GaAs (space group F-43m), S on As's site at the As core of the Lomer edge dislocation, Burgers vector 1/2⟨110⟩, line along ⟨110⟩, glide plane (001), core structure: 5/7 ring, one defect per 16.0 Å of line by r2SCAN (remark: the crystal between the cell's cores is strongly sheared) → S nearest-neighbour distance at the dislocation core (q = +1) 2.34 angstrom, net atomic charge of S at the dislocation core from Löwdin population analysis, charge state +1 -0.05 e, distance from the dislocation core center to the most stable site, q = +1 4.3 angstrom, percentage excess in Voronoi volume, in the pristine core, at its preferred site in charge state +1 -10.4 %
cubic Mo (molybdenum) (space group Im-3m), S interstitial at the 1/2⟨111⟩ 71° mixed dislocation, Burgers vector 1/2⟨111⟩, line along ⟨111⟩, glide plane (110), one defect per 8.1 Å of line by PBEsol → shortest interatomic distance to S in the bulk crystal 2.14 angstrom, net charge on the sulfur atom from Löwdin population analysis, in the bulk 0.30 e